Task: estimate the r2SCAN+rVV10 with HSE06 band edges result for R-3m Ba2NF(10-14) on Pa-3 PtP2(100).
Answer: barrier height for holes going from Ba<sub>2</sub>NF to PtP<sub>2</sub> -1.07 eV and barrier height for electrons going from PtP<sub>2</sub> to Ba<sub>2</sub>NF -0.98 eV

Q: What does r2SCAN+rVV10 with HSE06 band edges give for the Mg<sub>3</sub>P<sub>2</sub> (110) (Ia-3)/Ge<sub>3</sub>N<sub>4</sub> (10-10) (P31c) interface?
A: The barrier height for holes going from Mg<sub>3</sub>P<sub>2</sub> to Ge<sub>3</sub>N<sub>4</sub> is 1.19 eV and the barrier height for electrons going from Ge<sub>3</sub>N<sub>4</sub> to Mg<sub>3</sub>P<sub>2</sub> is -0.40 eV.

Q: What does r2SCAN+rVV10 with HSE06 band edges give for the BeO (0001)A (P6<sub>3</sub>mc)/GdScO<sub>3</sub> (110) (Pnma) interface (remark: 4f levels left out)?
A: The barrier height for holes going from BeO to GdScO<sub>3</sub> is -0.76 eV and the barrier height for electrons going from GdScO<sub>3</sub> to BeO is 2.55 eV.

Q: What does r2SCAN+rVV10 with HSE06 band edges give for the Bi<sub>2</sub>O<sub>2</sub>Se (103) (I4/mmm)/ZnS (110) (F-43m) interface?
A: The barrier height for holes going from Bi<sub>2</sub>O<sub>2</sub>Se to ZnS is 0.61 eV.

Task: estimate the r2SCAN+rVV10 with HSE06 band edges result for the Zr<sub>3</sub>GeO<sub>8</sub> (001) (I-42m)/Ca<sub>2</sub>Ta<sub>2</sub>O<sub>7</sub> (100) (Fd-3m) interface.
Answer: barrier height for holes going from Zr<sub>3</sub>GeO<sub>8</sub> to Ca<sub>2</sub>Ta<sub>2</sub>O<sub>7</sub> -3.16 eV and barrier height for electrons going from Ca<sub>2</sub>Ta<sub>2</sub>O<sub>7</sub> to Zr<sub>3</sub>GeO<sub>8</sub> -1.15 eV

Q: What does r2SCAN+rVV10 with HSE06 band edges give for the Ba<sub>3</sub>As<sub>14</sub> (010) (P2<sub>1</sub>/c)/SrY<sub>2</sub>O<sub>4</sub> (001) (Pnma) interface?
A: The barrier height for holes going from Ba<sub>3</sub>As<sub>14</sub> to SrY<sub>2</sub>O<sub>4</sub> is 2.25 eV and the barrier height for electrons going from SrY<sub>2</sub>O<sub>4</sub> to Ba<sub>3</sub>As<sub>14</sub> is -1.30 eV.

Task: estimate the r2SCAN+rVV10 with HSE06 band edges result for the Ba<sub>3</sub>W<sub>2</sub>O<sub>9</sub> (11-23) (R-3c)/SiC (110) (F-43m) interface.
Answer: barrier height for holes going from Ba<sub>3</sub>W<sub>2</sub>O<sub>9</sub> to SiC -2.88 eV and barrier height for electrons going from SiC to Ba<sub>3</sub>W<sub>2</sub>O<sub>9</sub> -0.18 eV

Task: estimate the r2SCAN+rVV10 with HSE06 band edges result for the Na<sub>3</sub>Sb (10-11) (P6<sub>3</sub>/mmc)/SrMg<sub>2</sub>As<sub>2</sub> (10-11) (P-3m1) interface.
Answer: barrier height for holes going from Na<sub>3</sub>Sb to SrMg<sub>2</sub>As<sub>2</sub> 0.33 eV and barrier height for electrons going from SrMg<sub>2</sub>As<sub>2</sub> to Na<sub>3</sub>Sb -0.64 eV